Q: What does PET-OMat-S (machine-learned potential) give for GeSb [No. 225] (using the SnSb cell parameters)?
A: The longitudinal speed of sound in a polycrystal is 2.790 km/s, the transverse speed of sound in a polycrystal is 1.597 km/s and the elastic Debye temperature is 170.9 K.

When RuSi (cubic, T^4, P213) is measured, the density is 8.3 g/cm³.
Q: What does PBE give for RuSi [F-43m]?
A: The density is 5.713 g/cm³, the mean distance to the nearest neighbour is 2.302 Å, the lattice constant a is 5.315 Å and the shortest distance from Ru to another atom is 2.302 Å.